A surface Al atom (bonded to 3 N, and to F of the adsorbate; 1.7 Å below the adsorbate-free surface's top heavy atom) beside reacted CF2 (split into C (on Al and N) and 2 × F (on Al)) on AlN(0001), with three F for every four top Al atoms (coverage 1.00 per nm²) was studied in r²SCAN ΔSCF on r²SCAN+rVV10 geometries (remark: its lab check passed, but had no case like this; the slab has an unscreened polarization field; the slab's own field lowers the top's lines by roughly 0.55 eV against the substrate's; other products may be lower), where its core-level Al 2p3/2 binding-energy shift (relative to the substrate's own line) equals -0.07 eV and its initial-state part of the Al 2p3/2 shift (relative to the substrate's own line) equals -0.50 eV.

A surface Al atom (bonded to 3 O, and to S of the adsorbate; 0.4 Å above the adsorbate-free surface's top heavy atom) beside adsorbed atomic S on bare α-Al2O3(0001) (coverage 0.73 per nm²) was studied in PBEsol ΔSCF on r²SCAN+rVV10 geometries (remark: its lab check passed, but had no case like this), where its core-level Al 2p3/2 binding-energy shift (relative to the substrate's own line) equals 0.20 eV.

An Al atom (bonded to 3 Cl, and to Ge of the surface) of intact adsorbed AlCl3 on clean Ge(100)-p(2×2) surface with asymmetric dimers (θ = 0.78 nm⁻²) was studied in HSE06 ΔSCF on r²SCAN+rVV10 geometries (remark: not checked against measurements), where its core-level Al 2p3/2 binding-energy shift (relative to Al bonded to 3 Cl in gaseous AlCl3) equals -3.60 eV.

Within HSE06 ΔSCF on r²SCAN+rVV10 geometries, an Al atom (bonded to 3 C, and to O of the surface) of intact adsorbed AlEt3 on clean m-HfO₂(001) (θ = 0.95 nm⁻²) (remark: not checked against measurements; the surface is metastable, as it has a lower form; at best metastable, as a reacted form is lower) is found to have a core-level Al 2p3/2 binding-energy shift (relative to Al bonded to 3 C in gaseous AlEt3) of -0.87 eV.